Calculated properties

InGaZnO4 in the amorphous state, Zn atom (neighbours O at 1.98, 1.99, 1.99 and 2.05 Å; nearest metal Zn at 3.00 Å; 2.2 Å from the defect) at an O vacancy (charge +2; the missing O was bonded to 1 In, 1 Ga and 2 Zn; nearest metals Ga at 2.0 Å, Zn at 2.1 Å, Zn at 2.2 Å, In at 2.4 Å and Ga at 3.5 Å) | LAK on r²SCAN geometries (remark: such values missed their lab check; a learned potential made the glass) | electric quadrupole interaction constant C_Q(⁶⁷Zn) 22.7 MHz | EFG tensor asymmetry 0.66